Computed values

formula; space group; method; remark; result
GaInMn6Zr2Hf2; R-3m, no. 166; r²SCAN; the magnetic order is undecided; total magnetic moment per atom 0.00 μB/atom
Fe5O8; P4_32_12, no. 96; r2SCAN+U; -; calculated band-gap energy 0.20 eV